Calculated properties

ωB97M-V/SMD//B3LYP-D4 predicts that the aqueous cleavage of the Ga-O bond of [Ga(OH)3-OSi(OH)3]⁻ (a cluster model of a silicate of Ga) by OH⁻ (3 further explicit waters, etchant at 1 mol/L, hydrolysis) (remark: this method missed its lab check; continuum solvation is poor at so high a charge; includes the metal's uptake of water; the metal may hold too few waters; forms with a further bridge, which can be much lower, were left out) has an electronic energy of the pre-reaction complex with respect to the separated reactants of -84.2 kJ mol⁻¹, an electronic barrier to Ga–O bond scission measured from the separated reactants of -54.9 kJ mol⁻¹ and an electronic energy of the product complex relative to the isolated reactants of -76.6 kJ mol⁻¹.
r2SCAN predicts that cubic NiAl (nickel monoaluminide) (space group Pm-3m) (equitriaxial tensile stress state) (remark: past the first instability in r2SCAN) has an effective elastic constant of the slowest sound wave at a mean linear strain of 10% of 13.6 GPa and an effective elastic constant of the slowest sound wave at a mean linear strain of 12% of 13.3 GPa.